DFT results

At the MS-PBEl level, WMoS4 [Pc] shows an orientationally averaged effective hole mass (harmonic average) of 0.767 m0. At the r2SCAN meta-GGA level, MgZn3Cd2S4Se2 [P1] shows an orientationally averaged effective hole mass (harmonic average) of 0.462 m0, a median optical transition energy E_med of 6.401 eV and an energy relative to the composition-weighted average of Mg2CdS2Se and Zn2CdS2Se in their Cmc21 forms of 3.790 meV per atom. At the N12 level, Cs2PtF4BrCl [I4mm] shows an orientationally averaged effective hole mass (harmonic average) of 2.406 m0. According to GGA-PBEsol, cubic caesium cadmium chloride (remark: doubtful) has an orientationally averaged effective hole mass (harmonic average) of 0.548 m0.